Relaxed structures from a DFT study of O3 adsorbed on bare Ag(111)

They can include metastable forms and reference structures, such as a clean host or a free molecule. Learned potentials proposed many of the starting structures, and made any amorphous part.

A slab (Ag64O3), relaxed in r2SCAN+rVV10 with the first 32 atoms held:
67
Lattice="11.5303 0 0 -5.7651 9.9855 0 0 0 24" pbc="T T F"
Ag 0 1.664 5
Ag 2.883 1.664 5
Ag 5.765 1.664 5
Ag 8.648 1.664 5
Ag -1.441 4.161 5
Ag 1.441 4.161 5
Ag 4.324 4.161 5
Ag 7.206 4.161 5
Ag -2.883 6.657 5
Ag 0 6.657 5
Ag 2.883 6.657 5
Ag 5.765 6.657 5
Ag -4.324 9.153 5
Ag -1.441 9.153 5
Ag 1.441 9.153 5
Ag 4.324 9.153 5
Ag 1.441 0.832 7.354
Ag 4.324 0.832 7.354
Ag 7.206 0.832 7.354
Ag 10.089 0.832 7.354
Ag 0 3.329 7.354
Ag 2.883 3.329 7.354
Ag 5.765 3.329 7.354
Ag 8.648 3.329 7.354
Ag -1.441 5.825 7.354
Ag 1.441 5.825 7.354
Ag 4.324 5.825 7.354
Ag 7.206 5.825 7.354
Ag -2.883 8.321 7.354
Ag 0 8.321 7.354
Ag 2.883 8.321 7.354
Ag 5.765 8.321 7.354
Ag 2.875 0.009 9.698
Ag 8.622 0.001 9.681
Ag 11.519 0.005 9.68
Ag 1.43 2.507 9.686
Ag 4.318 2.516 9.684
Ag 7.183 2.494 9.678
Ag 10.066 2.497 9.675
Ag -0.016 5 9.688
Ag 2.874 5.003 9.69
Ag 5.758 5.024 9.721
Ag 8.629 4.997 9.68
Ag -1.456 7.507 9.709
Ag 1.436 7.496 9.686
Ag 4.339 7.493 9.721
Ag 7.199 7.498 9.707
Ag -0.041 9.981 9.721
Ag -0.024 1.7 12.014
Ag 2.886 1.719 12.018
Ag 5.744 1.665 12.037
Ag 8.622 1.661 12.025
Ag -1.433 4.126 12.016
Ag 7.185 4.114 12.024
Ag 1.444 4.176 12.033
Ag 4.319 4.178 12.039
Ag -2.871 6.524 11.974
Ag 0.029 6.649 12.012
Ag 2.892 6.668 12.035
Ag 1.413 9.152 12.033
Ag 4.275 9.18 12.013
Ag -4.338 9.278 11.972
Ag 5.786 6.637 12.129
Ag -1.467 9.187 12.124
O -2.542 7.756 13.773
O 6.712 8.103 13.784
O -3.681 7.886 14.554

A slab (Ag64O3), relaxed in r2SCAN+rVV10 with the first 32 atoms held:
67
Lattice="11.5303 0 0 -5.7651 9.9855 0 0 0 24" pbc="T T F"
Ag 0 1.664 5
Ag 2.883 1.664 5
Ag 5.765 1.664 5
Ag 8.648 1.664 5
Ag -1.441 4.161 5
Ag 1.441 4.161 5
Ag 4.324 4.161 5
Ag 7.206 4.161 5
Ag -2.883 6.657 5
Ag 0 6.657 5
Ag 2.883 6.657 5
Ag 5.765 6.657 5
Ag -4.324 9.153 5
Ag -1.441 9.153 5
Ag 1.441 9.153 5
Ag 4.324 9.153 5
Ag 1.441 0.832 7.354
Ag 4.324 0.832 7.354
Ag 7.206 0.832 7.354
Ag 10.089 0.832 7.354
Ag 0 3.329 7.354
Ag 2.883 3.329 7.354
Ag 5.765 3.329 7.354
Ag 8.648 3.329 7.354
Ag -1.441 5.825 7.354
Ag 1.441 5.825 7.354
Ag 4.324 5.825 7.354
Ag 7.206 5.825 7.354
Ag -2.883 8.321 7.354
Ag 0 8.321 7.354
Ag 2.883 8.321 7.354
Ag 5.765 8.321 7.354
Ag 2.866 0.037 9.72
Ag 5.756 0.001 9.686
Ag 8.635 0.002 9.69
Ag 1.43 2.498 9.698
Ag 4.301 2.5 9.709
Ag 7.192 2.507 9.688
Ag 10.075 2.501 9.686
Ag -2.895 5.013 9.675
Ag -0.01 5 9.68
Ag 2.871 4.994 9.707
Ag 5.752 5.007 9.68
Ag -4.334 7.51 9.678
Ag -1.455 7.511 9.681
Ag 1.446 7.474 9.721
Ag 4.293 7.48 9.721
Ag 5.745 9.98 9.684
Ag -0.046 1.634 12.018
Ag 5.787 1.643 12.012
Ag 8.636 1.653 12.033
Ag 1.326 4.11 11.971
Ag -1.484 4.163 12.014
Ag 4.444 4.217 11.974
Ag 7.24 4.17 12.016
Ag -2.892 6.681 12.025
Ag -0.047 6.685 12.012
Ag 5.795 6.698 12.024
Ag 1.436 9.139 12.035
Ag 4.306 9.148 12.039
Ag -4.335 9.171 12.037
Ag -1.454 9.178 12.033
Ag 2.84 1.669 12.124
Ag 2.911 6.649 12.128
O 3.545 3.312 13.771
O 2.105 5.108 13.784
O 2.858 4.23 14.553

A slab (Ag64O3), relaxed in rev-vdW-DF2 with the first 32 atoms held:
67
Lattice="11.6167 0 0 -5.8084 10.0604 0 0 0 24.18" pbc="T T F"
Ag 0 1.676 5.037
Ag 2.905 1.676 5.037
Ag 5.808 1.676 5.037
Ag 8.713 1.676 5.037
Ag -1.452 4.192 5.037
Ag 1.452 4.192 5.037
Ag 4.356 4.192 5.037
Ag 7.26 4.192 5.037
Ag -2.905 6.707 5.037
Ag 0 6.707 5.037
Ag 2.905 6.707 5.037
Ag 5.808 6.707 5.037
Ag -4.356 9.222 5.037
Ag -1.452 9.222 5.037
Ag 1.452 9.222 5.037
Ag 4.356 9.222 5.037
Ag 1.452 0.838 7.409
Ag 4.356 0.838 7.409
Ag 7.26 0.838 7.409
Ag 10.165 0.838 7.409
Ag 0 3.354 7.409
Ag 2.905 3.354 7.409
Ag 5.808 3.354 7.409
Ag 8.713 3.354 7.409
Ag -1.452 5.869 7.409
Ag 1.452 5.869 7.409
Ag 4.356 5.869 7.409
Ag 7.26 5.869 7.409
Ag -2.905 8.383 7.409
Ag 0 8.383 7.409
Ag 2.905 8.383 7.409
Ag 5.808 8.383 7.409
Ag 10.141 2.517 9.749
Ag 2.895 0.007 9.772
Ag 8.685 0.004 9.751
Ag 11.606 0.005 9.753
Ag 1.441 2.525 9.759
Ag 4.349 2.534 9.758
Ag 7.237 2.516 9.752
Ag -0.015 5.036 9.759
Ag 2.895 5.04 9.763
Ag 8.694 5.038 9.755
Ag 5.8 5.059 9.791
Ag 4.369 7.549 9.79
Ag -1.466 7.562 9.779
Ag 1.448 7.553 9.757
Ag 7.253 7.553 9.777
Ag -0.039 10.058 9.789
Ag -0.024 1.709 12.107
Ag 2.905 1.722 12.112
Ag 5.787 1.677 12.128
Ag 8.686 1.676 12.116
Ag -1.444 4.162 12.109
Ag 1.456 4.203 12.124
Ag 4.35 4.207 12.132
Ag 7.239 4.153 12.117
Ag -2.892 6.59 12.068
Ag 0.033 6.696 12.097
Ag 2.914 6.717 12.127
Ag 1.423 9.222 12.124
Ag 4.303 9.249 12.097
Ag -4.375 9.332 12.066
Ag 5.826 6.691 12.211
Ag -1.477 9.247 12.204
O -2.546 7.762 13.935
O 6.79 8.185 13.932
O -3.692 7.935 14.701

A slab (Ag64O3), relaxed in vdW-DF2 with the first 32 atoms held:
67
Lattice="12.2405 0 0 -6.1203 10.6006 0 0 0 25.4784" pbc="T T F"
Ag 0 1.767 5.308
Ag 3.061 1.767 5.308
Ag 6.12 1.767 5.308
Ag 9.181 1.767 5.308
Ag -1.53 4.417 5.308
Ag 1.53 4.417 5.308
Ag 4.59 4.417 5.308
Ag 7.65 4.417 5.308
Ag -3.061 7.067 5.308
Ag 0 7.067 5.308
Ag 3.061 7.067 5.308
Ag 6.12 7.067 5.308
Ag -4.59 9.717 5.308
Ag -1.53 9.717 5.308
Ag 1.53 9.717 5.308
Ag 4.59 9.717 5.308
Ag 1.53 0.883 7.807
Ag 4.59 0.883 7.807
Ag 7.65 0.883 7.807
Ag 10.71 0.883 7.807
Ag 0 3.534 7.807
Ag 3.061 3.534 7.807
Ag 6.12 3.534 7.807
Ag 9.181 3.534 7.807
Ag -1.53 6.184 7.807
Ag 1.53 6.184 7.807
Ag 4.59 6.184 7.807
Ag 7.65 6.184 7.807
Ag -3.061 8.834 7.807
Ag 0 8.834 7.807
Ag 3.061 8.834 7.807
Ag 6.12 8.834 7.807
Ag 3.075 0.005 10.3
Ag 7.633 2.629 10.268
Ag 10.693 2.638 10.261
Ag 1.534 2.66 10.281
Ag 4.605 2.673 10.277
Ag -0.003 5.3 10.28
Ag 3.068 5.308 10.284
Ag 6.131 5.335 10.336
Ag 9.171 5.285 10.258
Ag 4.634 7.943 10.334
Ag -4.579 7.959 10.34
Ag -1.538 7.968 10.334
Ag 1.545 7.952 10.275
Ag -0.039 10.58 10.333
Ag 3.035 10.591 10.266
Ag 6.12 10.599 10.269
Ag -3.019 6.788 12.693
Ag 0.087 7.039 12.749
Ag 4.524 9.747 12.749
Ag -4.598 9.97 12.692
Ag 9.166 1.742 12.787
Ag -0.027 1.825 12.77
Ag 6.117 1.75 12.801
Ag 3.097 1.864 12.775
Ag -1.479 4.339 12.776
Ag 7.634 4.309 12.784
Ag 1.561 4.436 12.796
Ag 4.605 4.436 12.804
Ag 3.107 7.078 12.805
Ag 1.507 9.698 12.803
Ag 6.164 6.984 12.945
Ag -1.53 9.798 12.945
O -2.66 8.188 14.454
O 7.22 8.604 14.478
O -3.834 8.383 15.272
